Simulation summary

[DFT-HSE06] Si4O5N2 on Si(001), added F atom (bonded to 1 Si at 1.66 Å; 0.6 Å into the Si from the interface) at a regular Si-Si bond with added F (charge +1; 0.9 Å into the Si from the interface) in a stack (remark: one small model of the interface): IAO-derived net atomic charge q(F) in the ground state = -0.51 e
[DFT-HSE06] Al2O3 on the As-terminated In0.5Ga0.5As(001) surface, added F atom (bonded to 1 Al at 1.74 Å; 0.1 Å into the amorphous Al2O3 from the interface) at an As dangling bond (backed by one Al, one Ga and one In) with added F (charge -1; spin moment 1 μB; 0.3 Å into the In0.5Ga0.5As from the interface) in a stack (remark: one small model of the interface; the alloy is an ordered stand-in; the passivant doesn't stay bonded at the defect; the defect has rebonded away from its first site): IAO-derived net atomic charge q(F) in the ground state = -0.59 e
[DFT-HSE06] nitrided SiO2 on the polar faces of 4H-SiC, added F atom (bonded to 1 C at 1.43 Å; 0.5 Å into the amorphous SiO2 from the interface at the C face (000-1) of 4H-SiC) at a C dangling bond (backed by three Si) with added F (charge 0; 0.2 Å into the 4H-SiC from the interface at the C face (000-1) of 4H-SiC) in a stack (remark: one small model of the interface): IAO-derived net atomic charge q(F) in the ground state = -0.31 e